[revTPSS] BeGeAs2 (space group R3m, no. 160): density of states within about 0.2 eV of the Fermi level = 0.047 states/eV per atom
[rev-vdW-DF2] tungsten rhenium sulfide (WReS4) (space group P-6m2, no. 187), under 6 GPa: density of states within about 0.2 eV of the Fermi level = 0.512 states/eV per atom
[GGA-PBE] B2 HgLi: density of states within about 0.2 eV of the Fermi level = 0.313 states/eV per atom, mean Fermi velocity = 11.61 10⁵ m/s, shear modulus (Hill average) = 16.89 GPa, Young's modulus (Hill average) = 43.09 GPa, elastic constant C11 = 44.77 GPa, elastic constant C12 = 25.66 GPa
[r²SCAN] columbium (Nb): density of states within about 0.2 eV of the Fermi level = 1.444 states/eV per atom, mean Fermi velocity = 5.859 10⁵ m/s
[GGA-PBE] RuAsBr (space group P-6m2, no. 187): density of states within about 0.2 eV of the Fermi level = 1.467 states/eV per atom, largest spin moment on one atom = 0.000 μB
[LDA] tantalum tungsten carbide (TaWC2) (space group R-3m, no. 166): density of states within about 0.2 eV of the Fermi level = 0.373 states/eV per atom, mean Fermi velocity = 7.528 10⁵ m/s
[GGA-PBEsol] MoGeSi (space group I4mm, no. 107): density of states within about 0.2 eV of the Fermi level = 0.126 states/eV per atom, shear modulus (Hill average) = 167.6 GPa, Young's modulus (Hill average) = 392.3 GPa, elastic constant C11 = 378.8 GPa, elastic constant C12 = 112.1 GPa, elastic constant C13 = 92.71 GPa
[optB88-vdW] ZrHfCN (space group P3m1, no. 156), +1.2% axial strain in the [1-100] direction: density of states within about 0.2 eV of the Fermi level = 0.315 states/eV per atom, mean Fermi velocity = 5.110 10⁵ m/s, energy relative to the unstrained cell = 2.183 meV/atom, uniaxial stress, positive in tension = 4.792 GPa